First-principles data

Q: What does GGA-PBEsol give for Ir3Cu in R-3m (on the lattice of Ir3Pt)?
A: The average nearest-neighbor distance is 2.718 Å and the Cu-site bond length averaged over the 12 nearest neighbours is 2.721 Å.

Task: estimate the r²SCAN result for HfTaW₂C₄ in Cmmm, No. 65 (lattice parameters set to HfTaNb₂C₄ values).
Answer: average nearest-neighbor distance 2.241 Å and W-site bond length averaged over the 6 nearest neighbours 2.256 Å

Q: What does r²SCAN+D3(BJ) give for monoclinic arsenic selenide in P2₁/c, No. 14 (+2.25% equibiaxial strain in (010), other strain components zero)?
A: The average nearest-neighbor distance is 2.414 Å, the shortest Se nearest-neighbour distance is 2.397 Å and the distance from selenium to the furthest atom in its first coordination sphere is 2.456 Å.

Q: What does r²SCAN give for BaSrLa2Pt8 in Immm (on the lattice of BaSrLa2Au8)?
A: The average nearest-neighbor distance is 2.943 Å and the Pt-site bond length averaged over the 3 nearest neighbours is 2.763 Å.

Q: What does GGA-PBEsol give for Zr₂Nb₂CN in P2/m, No. 10 (lattice parameters set to Zr₂Mo₂CN values)?
A: The average nearest-neighbor distance is 2.169 Å and the Nb-site bond length averaged over the 3 nearest neighbours is 2.153 Å.

Q: What does r²SCAN give for NaBrF₂ in P6₃/mmc, No. 194 (uniaxial [0001] strain of -1.5%, laterally clamped)?
A: The average nearest-neighbor distance is 2.079 Å, the shortest Br nearest-neighbour distance is 1.986 Å and the distance from bromine to the furthest atom in its first coordination sphere is 1.986 Å.

Task: estimate the r²SCAN result for Hg₃ZnTe₄ in Pm, No. 6 (uniaxial [100] strain of -3.6%, laterally clamped).
Answer: average nearest-neighbor distance 2.715 Å, shortest Te nearest-neighbour distance 2.617 Å and distance from tellurium to the furthest atom in its first coordination sphere 2.837 Å

Task: estimate the GGA-PBEsol result for LaNiPdAs₂ in I-4m2, No. 119 (+1.5% equibiaxial strain in (110), other strain components zero).
Answer: average nearest-neighbor distance 2.621 Å, shortest Pd nearest-neighbour distance 2.465 Å and distance from palladium to the furthest atom in its first coordination sphere 2.465 Å

Task: estimate the r²SCAN result for hexagonal Mn₃Ge (+2.4% equibiaxial strain in (0001), other strain components zero).
Answer: average nearest-neighbor distance 2.709 Å, shortest Mn nearest-neighbour distance 2.709 Å and distance from manganese to the furthest atom in its first coordination sphere 2.827 Å

Task: estimate the HSE06 result for Ba₄SrTe₅ in R-3m, No. 166 (uniaxial [0001] strain of +3.6%, laterally clamped).
Answer: average nearest-neighbor distance 3.519 Å, shortest Ba nearest-neighbour distance 3.552 Å and distance from barium to the furthest atom in its first coordination sphere 3.554 Å

Q: What does r²SCAN give for CuAl₃ in P2₁/m, No. 11 (lattice parameters set to AgAl₃ values)?
A: The average nearest-neighbor distance is 2.676 Å and the Cu-site bond length averaged over the 12 nearest neighbours is 2.797 Å.

Q: What does r²SCAN+D3(BJ) give for TiPtSe₃Te in P3m1, No. 156 (lattice parameters set to HfPtSe₃Te values)?
A: The average nearest-neighbor distance is 2.598 Å and the Ti-site bond length averaged over the 6 nearest neighbours is 2.615 Å.

Q: What does r²SCAN give for Zr2Ag3Ge in Pmm2 (on the lattice of Zr2Zn3Ge)?
A: The average nearest-neighbor distance is 2.580 Å and the Ag-site bond length averaged over the 3 nearest neighbours is 2.461 Å.

Q: What does r²SCAN give for TaTi₃Sb₂P₂ in P3m1, No. 156 (lattice parameters set to ZrTi₃Sb₂P₂ values)?
A: The average nearest-neighbor distance is 2.572 Å and the Ta-site bond length averaged over the 3 nearest neighbours is 2.491 Å.

Q: What does r²SCAN give for TeSeO₆ in R-3, No. 148 (uniaxial [0001] strain of +2.4%, laterally clamped)?
A: The average nearest-neighbor distance is 1.824 Å, the shortest O nearest-neighbour distance is 1.807 Å and the distance from oxygen to the furthest atom in its first coordination sphere is 1.943 Å.

Task: estimate the r²SCAN result for CuGaW2O6 in R3 (+1.6% biaxial strain in the (0001) plane, other dimensions held).
Answer: average nearest-neighbor distance 1.977 Å, shortest W nearest-neighbour distance 2.047 Å and distance from tungsten to the furthest atom in its first coordination sphere 2.096 Å